At the MACE-MPA-0 (machine-learned potential) level, Hf2Nb3CrN6 (space group P3m1) shows an atomic volume of 10.8 Å³ per atom.
At the SOGGA level, RaAs2O6 (space group No. 162) (uniaxial [1-100] strain of +1.6%) shows an atomic volume of 14.1 Å³ per atom.